Compound, Symmetry, System, experiment, Theory, Remark, Result
arsenic(III) sulfide, -, "2D form, on the lattice of As2Se3", -, PBE, -, electron affinity 4.98 eV
B₃Al₂Sb₅, C2, -, -, PBEsol, doubtful: it includes the strain energy of another functional's geometry, formation energy 0.28 eV/atom
TaMoN₂, Pmm2, -, -, PW91, -, density of states within about 0.2 eV of the Fermi level 0.399 states/eV per atom; mean Fermi velocity 4.322 10⁵ m/s
Li₂V₂O₃Te₃, R3, on the lattice of Li2Nb2O3Te3, -, PBEsol, -, mean distance to the nearest neighbour 2.238 Å; mean distance from the V site to its 3 nearest neighbours 1.870 Å
CdZnTe2, P3m1, -0.8% biaxial strain in the (0001) plane, -, HSE06@PBE, -, theoretical smallest direct gap 1.641 eV
Pt₄Ni₄GeSi₇, Pm, -1.2% biaxial strain in the (001) plane, -, PBEsol, -, "density of states within about 0.4 eV of the Fermi level 0.306 states/eV per atom; energy relative to the unstrained cell 4.245 meV/atom; mean in-plane stress, positive in tension -4.203 GPa"
ordered W₀.₂₅Mo₀.₇₅S₂, P6̄m2, -, -, PBE+D3(BJ), -, volume 17.3 Å³/atom
Ti3Hf2C2N3, I4/mmm, +0.8% biaxial strain in the (001) plane, -, optB86b-vdW, -, "density of states within about 0.2 eV of the Fermi level 0.366 states/eV per atom; energy relative to the unstrained cell 2.300 meV/atom; mean in-plane stress, positive in tension 4.633 GPa"
Nb₃TiO₈, C2/m, -3% biaxial strain in the (001) plane, -, PBE, doubtful, largest spin moment on one atom 0.073 μB
CdHgZn₂Se₄, P3m1, -, -, PET-OMAD-S (machine-learned potential), -, formation energy -0.50 eV/atom
ordered MnSe₀.₅Te₀.₅, P6̄m2, -1% biaxial strain in the (11-20) plane, -, PBE, doubtful, density of states within about 0.2 eV of the Fermi level 0.100 states/eV per atom
InAlS₃, P6₃/mmc, -, -, SevenNet-0 (machine-learned potential), without LO-TO splitting, highest zone-center phonon 388 cm-1
TaWN₂, Pmm2, "+3% biaxial strain in the (010) plane, other dimensions held", -, PET-OMat-S (machine-learned potential), -, "energy relative to the unstrained cell 46.46 meV/atom; mean in-plane stress, positive in tension 21.74 GPa"
gallium(III) phosphide, R3̄m, -, -, PBEsol, -, energy relative to the zinc blende structure 128.4 meV/atom
TiCrAlC, P3m1, -3% uniaxial strain along [0001], -, SevenNet-0 (machine-learned potential), -, volume 12.3 Å³/atom
GaAl₃As₃Bi, R3m, -, -, PET-MAD-S 1.6+D3(BJ) (machine-learned potential), -, elastic constant C44 31.39 GPa; Poisson's ratio (Hill average) 0.265; longitudinal speed of sound in a polycrystal 4.666 km/s; transverse speed of sound in a polycrystal 2.640 km/s; elastic Debye temperature 300.4 K
rock-salt RbH, Fm-3m, +0.75% biaxial strain in the (001) plane, -, PET-MAD-S 1.6 (machine-learned potential), -, lowest optical phonon at the zone centre (negative if imaginary) 421.2 cm⁻¹
HgMgSeTe, Pmm2, -, -, PET-OMAD-S (machine-learned potential), -, volume 30.6 Å³/atom
Hf₂ZrSi₃O₁₂, P1, -, -, SevenNet-l3i5+D3(BJ) (machine-learned potential), -, lowest optical phonon at the zone centre (negative if imaginary) 32.74 cm⁻¹
GaSc₅N₆, P6̄m2, +3% uniaxial strain along [0001], -, r2SCAN, -, volume 13.3 Å³/atom
AgBiPCl, -, "sheet, +1% biaxial strain in its plane", -, r2SCAN, without LO-TO splitting, highest zone-center phonon 300 cm-1
LuAu₂, I4/mmm, -, -, PET-OMat-S (machine-learned potential), -, volume 20.1 Å³/atom
Sn₄S₃Se₃Te₂, Pm, -, -, PBE+D3(BJ), -, volume 25.8 Å³/atom
Li₂TaPO₆, R3̄, -, -, PBE, -, volume 9.1 Å³/atom
villiaumite (sodium fluoride), -, +2% biaxial strain in the (111) plane, "unstrained NaF (NaCl structure, Fm-3m): electronic permittivity = 1.74 (square of refractive index); unstrained NaF (villiaumite, cubic, Fm-3m): refractive index = 1.328 (at 589 nm, approximate value)", PBEsol, -, mean electronic relative permittivity 1.879; long-wavelength refractive index (mean over directions) 1.371; birefringence (extraordinary less ordinary index) -0.004
Ti₄C₃N, Pm3̄m, -, -, PBE, -, density of states within about 0.2 eV of the Fermi level 0.219 states/eV per atom
CoNiPAs, Pmm2, -, -, r2SCAN, -, volume 12.9 Å³/atom
Ge3SiO8, P2/m, "+2.4% biaxial strain in the (010) plane, other dimensions held", -, PBEsol, -, electron effective mass 0.25 m_e
Sn3Si3C4Ge2, P3m1, -0.5% uniaxial strain along [1-100], -, rev-vdW-DF2, -, lattice constant a 3.343 Å; lattice constant c 20.74 Å; density 5.224 g/cm³; mean distance to the nearest neighbour 2.083 Å; shortest distance from C to its first shell of neighbours 1.793 Å; longest distance from C to its first shell of neighbours 2.096 Å
Rb5Mn2FeO6, I-42d, -, -, r2SCAN, -, magnetic moment 0.36 μB/atom
ordered Mg₀.₅Zn₀.₅O, P3m1, +1.5% shear strain between [1-100] and [11-20], -, rigid-ion Morse (force field), -, energy relative to the unstrained cell 0.268 meV/atom; shear stress 0.485 GPa
GePdO₂, Imma, -, -, MACE-MPA-0 (machine-learned potential), doubtful: it relaxed to a cell whose proportions differ from the given one's by over 8%, volume 14.2 Å³/atom